Simulation summary

* amorphous indium zinc oxide with an atomic In:Zn ratio of 2:1, O atom (bonded to 3 In and 1 Zn; 3.99 Å from the defect) at an O vacancy holding two H (charge +2; as one H on metal and a hydroxyl; the missing O was bonded to 2 In and 2 Zn; nearest metals Zn at 2.2 Å, In at 2.2 Å, Zn at 2.3 Å, In at 2.6 Å and In at 2.9 Å): r2SCAN (remark: such values missed their lab check; a learned potential made the glass; includes a lasting rearrangement of the glass) C_Q(¹⁷O) -0.86 MHz, quadrupolar asymmetry parameter ηQ 0.45
* amorphous indium gallium zinc oxide with an atomic ratio of In:Ga:Zn = 1:1:4, O atom (bonded to 4 Zn at 1.95 to 2.02 Å), defect-free, quenched sample 5: LAK on r²SCAN geometries (remark: such values missed their lab check; a learned potential made the glass; the sign means little, as η is near 1) C_Q(¹⁷O) -1.63 MHz